DFT results

We ran r2SCAN+rVV10 on Pb2RaBr6 in P-31m and found that its atomic volume is 40 A^3/atom.

When MgGaAlTeSe3 in P1 is calculated with r2SCAN+rVV10, the m*_DOS (electrons) is 0.31 mₑ, the N_C (300 K) is 4.3e+18 cm^-3, the splitting between the lowest and second-lowest conduction bands is 0.49 eV, the effective mass (holes) is 1.3 mₑ, the density-of-states mass m_d* for holes is 3.2 mₑ and the effective valence band density of states (300 K) is 1.4e+20 cm^-3.

When HgCa2O2Br2 in C2/m is calculated with r2SCAN, the m*_DOS (electrons) is 0.55 mₑ, the N_C (300 K) is 1e+19 cm^-3, the splitting between the lowest and second-lowest conduction bands is 1.96 eV, the effective mass (holes) is 1.4 mₑ, the density-of-states mass m_d* for holes is 2.2 mₑ and the effective valence band density of states (300 K) is 8.3e+19 cm^-3.

We ran r2SCAN on RbLiGeF6 in P312 and found that its atomic volume is 15 A^3/atom.

We ran r2SCAN on AgMg14Sc in P4/mmm and found that its Sc 3d orbital occupancy per atom is 2.4, its centroid of the occupied Sc 3d PDOS (E_F = 0) is -1.00 eV, its Ag 4d orbital occupancy per atom is 9.9 and its centroid of the occupied Ag 4d PDOS (E_F = 0) is -5.35 eV.

When YCuAu in P-6m2 is calculated with r2SCAN, the λ at the reflectance dip is 460 nm and the reflectance at the dip is 35 %.

When Cs2AsH in Cmcm is calculated with r2SCAN+rVV10, the elastic tensor component C11 is 18.3 GPa, the elastic tensor component C12 is 6.5 GPa, the elastic tensor component C13 is 10.3 GPa, the elastic tensor component C22 is 17.6 GPa, the elastic tensor component C23 is 6.6 GPa and the elastic tensor component C33 is 18.3 GPa.

We ran r2SCAN on PtScCa in Pnma and found that its ε_1 at 633 nm is -4.0 and its optical dielectric constant (imaginary part, 633 nm) is 12.

When Bi2La3Sb in Immm is calculated with r2SCAN+rVV10, the unsigned quadrupole coupling constant (QCC) of Sb is 9.15 MHz and the position of the highest-frequency peak in the antimony NQR spectrum is 2.67 MHz.

When Sn3Au4Sr2Ge in P-4m2 is calculated with r2SCAN, the λ at the reflectance dip is 440 nm and the reflectance at the dip is 45 %.

We ran r2SCAN+rVV10 on GaCeCsSe4 in P21/m and found that its enthalpy of formation is -1.4 eV per atom.

When Pt6PdNi2 in C2/m is calculated with r2SCAN, the magnitude of the Ni spin magnetic moment with spin-orbit coupling is 1.21 μB.

When In2ZrSc in Pmmm is calculated with r2SCAN, the Drude plasma energy ħΩ_p is 3.37 eV, the square root of the mean-square Fermi velocity is 4.44 ×10⁵ m/s, the λ × ρ_0 is 21.1 ×10⁻¹⁶ Ω m², the lowest free-carrier plasma energy is 2.36 eV, the ħω_p (max) is 4.07 eV and the electrical resistivity times electron mean free path (ρ·λ) for transport along the best axis is 14.7 ×10⁻¹⁶ Ω m².

When YbO3H3 in R-3 is calculated with r2SCAN, the in-plane (ab) hole effective mass is 6.4 mₑ and the effective mass of holes in the c direction is 6.2 mₑ.

We ran r2SCAN+SOC on WPb2Li2O6 in P-3 and found that its hole-band spin splitting is 0.00 meV, its k-linear spin-splitting coefficient of the valence band is 0.00 eV Å, its spin splitting Δ_CB is 0.00 meV and its spin-splitting parameter α of the conduction band is 0.00 eV Å.

We ran r2SCAN+rVV10 on VPtS4 in P1 and found that its enthalpy of formation is -0.7 eV per atom.